Computed values

Task: estimate the r²SCAN result for interstitial oxygen close to the interface of SiO2 with the (001) face of silicon (model 2) (5.7 Å from interface 2 on the a-SiO2 side, q = 0: 1 O + 1 Si neighbours, q = -2: 2 Si neighbours) (remark: one site in one model; the same calculation in HSE06 missed its lab check).
Answer: defect level (0/-2) above E_V of silicon 0.27 eV

Q: What does r²SCAN+rVV10 give for a ferroelectric Pca2_1 Hf0.5Zr0.5O2(001) film sandwiched between O-terminated RuO2(100) electrodes under short-circuit conditions (8 cation planes thick, ordered alloy, rutile RuO2 strained to fit the film, abrupt single-domain model, polarization counted from cubic fluorite, with 1/2 O added for each outermost cation at its top interface, polarized away from the top interface, at the interface that the polarization points toward) (remark: not checked against measurements; the film became distorted at an interface; the film reconstructed here)?
A: The areal density of contacts between oxygen in the film and ruthenium in the electrode is 7.6 per nm², the min. contact length (film O to electrode Ru) is 1.84 angstrom, the mean contact distance between the film's oxygen and the electrode's ruthenium atoms is 2.00 angstrom, the areal density of contacts between hafnium in the film and oxygen in the electrode is 5.0 per nm², the min. contact length (film Hf to electrode O) is 2.03 angstrom and the mean contact distance between the film's hafnium and the electrode's oxygen atoms is 2.11 angstrom.

Task: estimate the ωB97X-D3(BJ) result for the TS for the abstraction Nb(CH3O)5 + NH2 → Nb(CH3O)4(HCHO) + NH3 in the gas phase (along the doublet reaction coordinate).
Answer: interatomic distance R(C-H) of the cleaving bond 1.20 angstrom, MBO(C–H) for the breaking bond 0.73, bond-forming N···H distance 1.56 angstrom and Mayer bond order (MBO) of the N–H bond being formed 0.25

Q: What does RPBE ΔSCF on r²SCAN+rVV10 geometries give for a C atom (bonded to 3 H and C; one of 2 alike) of intact adsorbed iPrOH on clean Rh(111) (surface coverage 1.01 nm⁻²) (remark: not checked against measurements)?
A: The core-level C 1s binding-energy shift (relative to C bonded to 3 H and C in gaseous iPrOH, a mean over 2 such atoms, after adding the adsorbate-free surface's work function) is -1.09 eV.

Q: What does r²SCAN with HSE06 band edges give for a Ca substitutional on La in bixbyite lanthanum sesquioxide (24d Wyckoff site, 6 O neighbors at an average of 2.45 Å, most favourable growth conditions, Δμ_Ca = -5.31 eV and Δμ_La = -7.53 eV relative to the elemental phases) (remark: not checked against measurements)?
A: The defect formation energy of the +1 charge state for E_F at the valence band edge is 0.82 eV, the defect formation energy of the -1 charge state for E_F at the valence band edge is 2.58 eV and the midgap formation energy is 0.12 eV.

Task: estimate the HSE06-D3(BJ) on r²SCAN+rVV10 geometries result for a parallel bilayer of MgBr2 on SnSe2 midway between AbC AbC and AbC BcA stacking (sites lettered from the bottom, anions in capitals, strained to a common lattice) (remark: not checked against measurements; sensitive to the layer spacing, which this method didn't relax).
Answer: interlayer sliding energy measured from the AbC AbC registry 20.12 meV per unit cell

Task: estimate the RPBE//rev-vdW-DF2 result for the reaction Ni(cyclo[CCHCHCHCH])(Cp)* → Ni(Cp)* + cyclo[CCHCHCHCH]* on Ni/Si-terminated NiSi(010) (axes b < a < c) (remark: an adsorbate's ring lies on the surface, and has nearly left its metal; the surface itself rearranges; the barrier may be far too high, as the path may not begin at the reactant's lowest pose; may include a sideways shift of the top layer, which this method favours).
Answer: E_a from the adsorbed reactant 0.41 eV

Q: What does r²SCAN-D4/SMD//B3LYP-D4 with no outer waters give for the aqueous conversion of [Ti(C3H2O4)2(OH)(H2O)]⁻ (octahedral, singlet, ligand bound by 4 carboxyl O) to [Ti(C3H2O4)2(OH)]⁻ (square pyramidal, singlet, ligand bound by 4 carboxyl O) (balanced by liquid water; ligand, in any protonation state: malonate) (remark: not checked against measurements)?
A: The change in standard Gibbs free energy at 25 °C is 14.4 kJ mol⁻¹.

Task: estimate the GGA-PBEsol result for a single Zn adatom on Mo(100) (remark: probably depends on the cell's size).
Answer: ΔE for adatom–surface atom exchange 0.176 eV

Q: What does ωB97M-V/SMD//B3LYP-D4 give for intermediate 2 for H2O2 oxidation of the Ga-P bond of Ga(OH)2(H2O)-PH2 (GaP cluster model) in aqueous solution (no further explicit waters, etchant at 1 mol/L, multistep oxidation; at this point: with the bond whole and a new group other than water on the metal)?
A: The Ga-P Wiberg bond order (bond to the leaving group) is 0.63, the IAO partial charge of the central Ga is 1.21 e and the IAO partial charge of the leaving phosphorus atom is 0.30 e.

Q: What does r²SCAN+rVV10 give for the etch step (*Ge)2(*GeBr)GeBr + H2O(g) → (*Ge)2GeBr(OH) + *GeHBr (H2O breaking the Ge-Ge dimer bond) on (2×1) Ge(100) with one bromine atom chemisorbed on each atom of the surface dimers (supercell cross-section 1.28 nm²)?
A: The transition-state shift in the cell's outward dipole moment, referenced to the surface before the step is 0.10 e Å, the net charge on the reacting O atom at the transition state from Hirshfeld population analysis is -0.20 e, the net charge on the reacting H atom at the transition state from Hirshfeld population analysis is 0.03 e and the dipole change Δμ per cell along the outward surface normal (adsorbed-product state minus starting surface) is 0.02 e Å.

Task: estimate the binary-encounter-Bethe (BEB) theory on G0W0 levels//ωB97X-D3(BJ) result for gaseous BCl(AsH3) (name: (arsine)chloroboron) (remark: not checked against measurements).
Answer: electron energy at the peak of the ionisation cross section 61 eV

Q: What does PBEsol on r²SCAN geometries give for a W substitutional on Ta in tetragonal Ta4N5 (No. 87) (remark: not checked against measurements)?
A: The dissolution energy of W with elemental bulk W and Ta as reference states is 2.11 eV.

Q: What does HISS give for N_i near the SiO2/Si3N4 interface (1.1 Å from interface 2 on the a-SiO2 side, q = +1: 1 N + 1 Si neighbours, q = -3: 3 Si neighbours) (remark: one site in one model; its depth differs with its charge; the same calculation in HSE06 missed its lab check)?
A: The (+1/-1) charge transition level above the VBM of amorphous Si3N4 is 1.05 eV.

Task: estimate the r²SCAN result for polar orthorhombic (Pca21) Hf0.5Zr0.5O2 with La on 6.25% of the cation sites and H on 3.12% of the anion sites (stress-free, one quasi-random Hf15Zr15La2O62H2 cell, single domain, axis 1 the long one and 3 along the polarization as counted from fluorite) (remark: not checked against measurements).
Answer: piezoelectric charge constant d33 -2.0 pm/V, piezoelectric charge constant d31 -4.1 pm/V, piezoelectric charge constant d32 -2.2 pm/V, piezoelectric charge constant d15 -4.0 pm/V, piezoelectric charge constant d24 6.6 pm/V and d33,f of a substrate-clamped film along the c axis -3.92 pm/V

Task: estimate the r²SCAN+rVV10 result for the band of the antisymmetric C-H stretch of CH3 bonded to O (2 modes per cell) at the reacting site after the step O-HfCl3* + MeOH → O-HfCl2(OMe)* + HCl (earlier: HfCl4 binds at O-H and loses Cl as HCl) on OH-terminated α-cristobalite SiO2(101) with 4.9 single Si-OH groups per nm² (supercell cross-section 1.6 nm²) (remark: the product may have lower forms).
Answer: average bond length for the stretching mode 1.094 angstrom and Cartesian force constant of the bonded pair projected onto the bond axis 29.7 eV/Å²

Q: What does r²SCAN+rVV10 give for a single Ag adatom at an A step (with a square microfacet) of Re(0001) (remark: this method missed its lab check on metal adatoms)?
A: The adatom adsorption energy at the lower step edge, referenced to the isolated atom (negative if bound) is -3.544 eV.

Task: estimate the HSE result for the complex formed by a Ga substitutional on Si and a Mg substitutional on Si in 4H-carborundum (No. 186) (4H polytype, charge 0, spin 3/2, on the hexagonal site of Si and the quasi-cubic site of Si, about Cs symmetry, nucleus: C with 3 Si at 1.86 Å and 1 Mg at 2.17 Å, 3.34 Å from the atom with the most spin).
Answer: principal ¹³C hyperfine coupling constant of smallest magnitude 2.79 MHz, A(¹³C) principal value (second largest in magnitude) 2.85 MHz, largest-magnitude principal value of the ¹³C hyperfine tensor 40.6 MHz and part of the ¹³C hyperfine constant a_iso due to core-electron spin polarization -15.1 MHz

Q: What does r²SCAN give for a Zn atom (bonded to 4 O at 1.86 to 2.22 Å) in amorphous indium-zinc oxide (1:1 In:Zn) (melt-quench model no. 6, without defects) (remark: such values missed their lab check; a learned potential made the glass)?
A: The ⁶⁷Zn quadrupolar coupling constant C_Q is 34.7 MHz and the η (EFG) is 0.29.

Q: What does optB86b-vdW on r²SCAN geometries give for dissolved Li in AuAl2 (Fm-3m) (rich limits set by the pure elements or spontaneous vacancies, ignoring other compounds) (remark: the same calculation in r2SCAN missed its lab check)?
A: The activation energy for Al-vacancy-mediated diffusion at equilibrium under Au-rich conditions, referenced to the most stable site is 1.98 eV and the equilibrium activation energy for diffusion by the Al vacancy mechanism, relative to its most stable site (Al-rich limit) is 2.64 eV.

Q: What does ωB97M-V/SMD//B3LYP-D4 give for the GeH2(OH)-GeH3 + H2SO5 reaction in water (Ge–Ge bond oxidation, Ge cluster model) (3 extra explicit H2O, preassociated etchant at 1 mol/L, multistep oxidation) (remark: this method missed its lab check; the change with temperature is unreliable; B3LYP-D4 and ωB97M-V disagree, so the saddle may be misplaced; probably too high, as this functional overestimates saddles with a long O-O bond; ωB97M-V's barriers for Ge and SiGe are far above those from measured etch rates)?
A: The maximum Gibbs energy rise from the reactants or any minimum to a later transition state at 80 °C is 125.4 kJ mol⁻¹, the lg(k/s⁻¹) per bond from Eyring theory at 80 °C and c(preassociated etchant) = 1 mol/L is -5.7, the maximum Gibbs energy rise from the reactants or any minimum to a later transition state at 130 °C is 133.7 kJ mol⁻¹ and the lg(k/s⁻¹) per bond from Eyring theory at 130 °C and c(preassociated etchant) = 1 mol/L is -4.4.

Q: What does HSE give for the complex formed by a Ca substitutional on Al and a Ge substitutional on Al in aluminium nitride (charge -1, spin 1/2, about C1 symmetry, nucleus: Al with 4 N at 1.88 to 1.90 Å, 5.15 Å from the atom with the most spin) (remark: this charge is never the stable one; the isotropic part lacks core polarization)?
A: The aluminum-27 A-tensor principal value closest to zero is 14.0 MHz, the ²⁷Al principal hyperfine constant A_ii (middle in magnitude) is 14.1 MHz and the largest-magnitude principal component of A(²⁷Al) is 15.6 MHz.

Q: What does r²SCAN give for an O atom (bonded to 3 In and 1 Zn; 3.99 Å from the defect) at an O vacancy (charge 0; the missing O was bonded to 4 In; nearest metals In at 1.7 Å, In at 2.1 Å, In at 2.1 Å, In at 2.3 Å and Ga at 3.3 Å) in amorphous In-Ga-Zn oxide (In:Ga:Zn = 3:2:1) (remark: not checked against measurements; a learned potential made the glass; with the core hole its sign may differ)?
A: The initial-state oxygen 1s core-electron binding energy minus its mean value in the film without defects is -0.22 eV and the initial-state ΔBE(O 1s) vs. the same atom without the defect is 0.03 eV.

Q: What does r²SCAN+rVV10 give for a free-standing (101) film of 5 cation layers cut from tetragonal (P42/nmc) HfO2 (indexed on a 3.6 × 3.6 × 5.2 Å cell, with 5 H2O taken up on each face per 45 Å² cell) (remark: not checked against measurements; it may have no barrier to the lower form; some molecules are loosely bound and turn easily; sensitive to the arrangement of H; only metastable; the k-mesh can miss a band edge)?
A: The VBM depth below the mean vacuum level of the two faces is 5.67 eV and the E_vac − E_CBM averaged over both faces is 0.80 eV.

Q: What does GGA-PBEsol give for the band of the antisymmetric Si-C stretch of CH3 bonded to Si (mixed with the rock of CH3 bonded to Si; 2 modes per cell) at the reacting site after the step Si-H* + SiMe3(NMe2) → Si-SiMe3* + HNMe2 on H-passivated Si(110) surface with one H bonded to each top-layer Si (supercell cross-section 1.3 nm²) (remark: the product may have lower forms)?
A: The average bond length for the stretching mode is 1.878 angstrom.

Task: estimate the r²SCAN ΔSCF on r²SCAN+rVV10 geometries result for a surface N atom (bonded to H and 2 Si, and to Al of the adsorbate; 0.8 Å below the adsorbate-free surface's top heavy atom) beside intact adsorbed AlMe2Cl on amorphous Si3N4 surface with F and NH densities of 4.3 and 4.3 nm⁻², respectively (surface coverage 0.86 nm⁻²) (remark: its lab check passed, but had no case like this; one small patch, and a learned potential made the glass; the surface is metastable, as it has a lower form).
Answer: binding energy E_b of the nitrogen 1s level with respect to the vacuum level of the surface without adsorbates (calibrated to one measured line) 403.70 eV, N 1s core-level shift with respect to the substrate line 0.89 eV, initial-state component of the N 1s binding energy shift with respect to the substrate line 0.63 eV and ΔBE_final(N 1s) vs. substrate peak 0.26 eV

Task: estimate the LDA result for a perovskite BaZrO3 supercell of 8 formula units with 2 Ba replaced by La and another 1 Ba removed (cell relaxed to zero stress, most favorable configuration found, in space group Pm, pseudocubic coordinate system with a ≤ b ≤ c) (remark: not checked against measurements; includes local shifts around the defects).
Answer: average polar displacement of Zr along a 0.024 angstrom, average polar displacement of Zr along b 0.000 angstrom and mean polar displacement Δ_Zr along c 0.026 angstrom

Q: What does harmonic transition-state theory on optB88-vdW//rev-vdW-DF2 give for C2H6* → C2H5* + H* on the Al-terminated NiAl(100) surface (remark: the same calculation in rev-vdW-DF2 missed its lab check on barriers)?
A: The lg(k_fwd/s⁻¹) at 200 °C is 2.6, the lg(k_fwd/s⁻¹) at 300 °C is 4.0, the lg(k_fwd/s⁻¹) at 400 °C is 5.0, the common logarithm of the rate constant of the back reaction in s⁻¹ per site, at 300 °C and unit coverages is -1.3 and the log10 of the fraction of gas-phase collisions with the surface that lead to reaction at 300 °C is -7.6.

Task: estimate the DD-RSH-CAM result for a Fe substitutional on Pb in rock salt lead monoselenide (remark: this method missed its lab check).
Answer: only stable charge state q 0.00 e

Q: What does HSE give for O interstitial in amorphous Ga-Zn-O (Ga:Zn = 1:1) (averaged over sites) (remark: a learned potential made the glass; not checked against measurements; a lower hop is often missed)?
A: The lowest single-hop barrier (charge -2, the spare oxide ion moves on) is 0.85 eV.

Q: What does r²SCAN+rVV10 give for a single Au adatom on W(110) with both in-plane lattice constants reduced by 1.5%?
A: The d(ad–W), shortest, most stable site is 2.67 angstrom, the vertical distance above the outermost atom of the clean surface, at the minimum-energy site is 2.12 angstrom, the Bader charge in the ground-state adsorption site is -0.53 e and the size of the adatom's Hirshfeld spin moment at its lowest-energy binding site is 0.00 μ_B.

Q: What does r²SCAN give for an O atom (bonded to 3 In and 1 Zn; to 2 In and 1 Zn without the defect; 2.69 Å from the defect) at an O vacancy (charge +2; the missing O was bonded to 2 In and 1 Zn; nearest metals Zn at 2.3 Å, In at 2.5 Å, In at 2.9 Å, Zn at 3.2 Å and In at 3.2 Å) in amorphous indium-zinc oxide (5:1 In:Zn) (remark: such values missed their lab check; a learned potential made the glass)?
A: The C_Q (e²qQ/h) of ¹⁷O is -3.77 MHz and the η (EFG) is 0.47.